First-principles data

Q: What does DFT (PBE) give for a freestanding sheet of SnBiSbTe4?
A: The electron affinity χ is 4.4 eV.

Task: estimate the EAM (force field) result for Co2NiAg (P3m1) (uniaxial strain ∥ [0001]: -1%).
Answer: E_strain 0.724 meV atom⁻¹ and longitudinal stress in uniaxial tension (+) or compression (−) -1.826 GPa

Task: estimate the DFT (PBE) result for a freestanding sheet of TaNb2O6.
Answer: average distance from each atom to its closest neighbor 2.010 Å, geometric thickness (center to center of the outermost atoms) 2.495 Å, lattice parameter a 3.099 Å, b 15.88 Å and average distance from the O site to its 3 nearest neighbors 2.086 Å

Q: What does DFT (LDA) give for NbMoN2 (P3m1)?
A: The DOS within ~0.2 eV of EF is 0.336 states/eV per atom.

Q: What does DFT (r2SCAN) give for NaScF4 (P-6) (remark: doubtful)?
A: The average electron effective mass is 8.30 m_e.

Task: estimate the HSE06@PBE result for a sheet of HfZrO4.
Answer: theoretical VBM–CBM gap 6.5 eV

Q: What does DFT (PBE) give for AuCu2Sn (F-43m)?
A: The volumetric mass density is 11.07 g/cm^3, the average distance from each atom to its closest neighbor is 2.784 Å, the lattice parameter a is 6.429 Å and the average distance from the Sn site to its 8 nearest neighbors is 2.784 Å.

Q: What does DFT (PBE) give for Sn4GeS3Te2 (R3m) (biaxial ε∥ = +1%, (0001) plane)?
A: The lattice parameter a is 4.269 Å, the cell length c is 52.00 Å, the volumetric mass density is 5.457 g/cm^3, the average distance from each atom to its closest neighbor is 2.915 Å, the shortest center-to-vertex distance in the S coordination polyhedron is 2.750 Å and the maximum first-shell bond length around sulfur is 3.064 Å.

Q: What does PET-OMat-S (machine-learned potential) give for Mg3Zn5SSe7 (Pm)?
A: The cell volume per atom is 24 Å³ per atom.

Q: What does PET-OMat-S (machine-learned potential) give for WNbC2 (P4/mmm)?
A: The K0 is 315 GPa.

Q: What does PBE0 give for Ga3As2Sb (I-4m2) (in the unit cell of In3As2Sb) (remark: doubtful: the run may have ended in a false, metastable or unconverged electronic or spin state)?
A: The theoretical VBM–CBM gap is 0.3 eV.

Task: estimate the DFT (r2SCAN) result for TaN (P63/mmc).
Answer: DOS within ~0.2 eV of EF 0.246 states/eV per atom

Task: estimate the DFT (PBEsol) result for Ba2PbHfO6 (Fm-3m) (remark: doubtful).
Answer: average electron effective mass 0.32 m_e

Task: estimate the MS2 result for CuSe (P63mc).
Answer: DOS within ~0.2 eV of EF 0.695 states/eV per atom and mean Fermi speed 4.784 10⁵ m/s

Q: What does DFT (PBE) give for ReMn5Pt2 (P4/mmm) (biaxial ε∥ = +1.5%, (001) plane)?
A: The net magnetic moment μ is 0.5 μB/atom.

Q: What does DFT (PBE) give for AgAu3S2 (C2/m)?
A: The cell volume per atom is 23 Å³ per atom.

Q: What does PET-OMAD-S (machine-learned potential) give for ordered AlP0.75As0.25 (I-42m)?
A: The K0 is 79 GPa.

Task: estimate the DFT (LDA) result for MnSiSb2 (P3m1) (biaxial ε∥ = -1.5%, (0001) plane).
Answer: DOS within ~0.2 eV of EF 0.603 states/eV per atom, mean Fermi speed 3.273 10⁵ m/s, electron spin polarization in an energy window around EF -49.76 %, maximum local spin moment 3.012 Bohr magnetons, E_strain 2.490 meV atom⁻¹ and half-trace of the in-plane stress tensor (compression negative) -1.015 GPa

Q: What does DFT (r2SCAN) give for Sn2ZrHfO6 (Pmm2) (in the unit cell of Ge2ZrHfO6)?
A: The average distance from each atom to its closest neighbor is 2.078 Å and the average distance from the Sn site to its 4 nearest neighbors is 2.418 Å.

Q: What does PBE+rVV10L give for ordered Ge0.25Si0.75 (Cm) (biaxial ε∥ = -1%, (001) plane)?
A: The theoretical VBM–CBM gap is 0.4 eV.

Task: estimate the DFT (LDA) result for NbMoSe2Te2 (P-6m2).
Answer: cell volume per atom 22 Å³ per atom

Q: What does PET-OMat-S (machine-learned potential) give for Fe3NiO4 (Pmmm) (-2% biaxial strain in the (001) plane)?
A: The E_strain is 5.789 meV atom⁻¹ and the half-trace of the in-plane stress tensor (compression negative) is -4.650 GPa.

Task: estimate the DFT (PBE) result for Ca2HfTeO6 (C2/m).
Answer: heat of formation -2.6 eV per atom

Task: estimate the DFT (PBE) result for ordered Al0.5In1.5O3 (R-3) (R3 ordering, 12% unlike pairs).
Answer: theoretical VBM–CBM gap 1.7 eV